Simulation summary

At the harmonic transition-state theory on RPBE//rev-vdW-DF2 level, H abstraction from adsorbed BHOC(CF₃)(CHC(CF₃)(O)), giving BOC(CF₃)(CHC(CF₃)(O))* + H*, on Cu(111) shows a log₁₀ of the forward rate constant kf (s⁻¹) at 200 °C of 13.0, a log₁₀ of the forward rate constant kf (s⁻¹) at 300 °C of 13.1, a log₁₀ of the forward rate constant kf (s⁻¹) at 400 °C of 13.1 and a log10(k_rev/s⁻¹) at 300 °C, per site at unit coverages of 5.3. At the harmonic transition-state theory on optB88-vdW//rev-vdW-DF2 level, IrH(PF₃)₃(ads) → Ir(PF₃)₃(ads) + H(ads) on Si-terminated IrSi(011) (axes b < a < c) (remark: the same calculation in rev-vdW-DF2 missed its lab check on barriers) shows a log₁₀ of the forward rate constant kf (s⁻¹) at 200 °C of 12.9, a log₁₀ of the forward rate constant kf (s⁻¹) at 300 °C of 12.9, a log₁₀ of the forward rate constant kf (s⁻¹) at 400 °C of 13.0 and a log10(k_rev/s⁻¹) at 300 °C, per site at unit coverages of 10.3. At the harmonic transition-state theory on rev-vdW-DF2 level, the reaction cyclo[CCCH2CH2CCHCH2CH2]* → cyclo[CCCH2CH2CCCH2CH2]* + H* on Ir(211) (remark: this method missed its lab check on barriers; a much lower path may exist) shows a log₁₀ of the forward rate constant kf (s⁻¹) at 200 °C of 0.5, a log₁₀ of the forward rate constant kf (s⁻¹) at 300 °C of 2.9, a log₁₀ of the forward rate constant kf (s⁻¹) at 400 °C of 4.5 and a log10(k_rev/s⁻¹) at 300 °C, per site at unit coverages of 2.0. At the harmonic transition-state theory on RPBE//rev-vdW-DF2 level, the reaction Ti(N(CH3)2)2* + H* → Ti(N(CH3)2)* + HN(CH3)2* on Si/Ti-terminated C54-TiSi2(131) (axes a < b < c) (remark: the saddle has no imaginary mode on a rigid slab; the surface itself rearranges; the saddle is only one stage's, and another may be higher; DFT didn't follow the whole path) shows a 200 °C forward rate constant per site at unit coverages, log10(k/s⁻¹) of -4.4, a 300 °C forward rate constant per site at unit coverages, log10(k/s⁻¹) of -1.6, a 400 °C forward rate constant per site at unit coverages, log10(k/s⁻¹) of 0.5 and a log10(k_rev/s⁻¹) at 300 °C, per site at unit coverages of 5.0.